First-principles data

When KNaMoO2F4 in P4/nmm is calculated with r2SCAN, the shortest Mo–O bond length is 1.75 Å, the shortest Mo–F bond length is 1.93 Å, the shortest Na–O bond length is 2.27 Å and the shortest K–F bond length is 2.86 Å.
We ran r²SCAN+U on CsBaCrO4 in P2_1/m, No. 11 and found that its shortest Cr–O bond length is 1.70 Å, its shortest Ba–O bond length is 2.67 Å and its shortest Cs–O bond length is 3.12 Å.
When Au(O2)Cl in C2/c is calculated with r²SCAN+rVV10, the d_NN(O–O) is 1.21 Å and the shortest Au–Cl bond length is 2.36 Å.
We ran r2SCAN on Ba2MgAu3 in Fmmm, No. 69 and found that its shortest Mg–Au bond length is 2.66 Å and its shortest Ba–Au bond length is 3.51 Å.
We ran r²SCAN+rVV10 on CsEuBrCl2 in P4/mbm, No. 127 and found that its shortest Eu–Cl bond length is 2.82 Å, its shortest Eu–Br bond length is 2.99 Å and its shortest Cs–Cl bond length is 3.57 Å.
When CoNi3Si2 in Ibam, No. 72 is calculated with r2SCAN, the shortest Ni–Si bond length is 2.22 Å and the shortest Co–Si bond length is 2.23 Å.
We ran r²SCAN+U on KPb2CeBr8 in P2/m, No. 10 and found that its shortest Ce–Br bond length is 2.92 Å, its shortest Pb–Br bond length is 2.95 Å and its shortest K–Br bond length is 3.22 Å.
We ran r²SCAN+U on Mg6ZnFeO8 in P4/mmm and found that its shortest Mg–O bond length is 2.07 Å, its shortest Fe–O bond length is 2.11 Å and its shortest Zn–O bond length is 2.11 Å.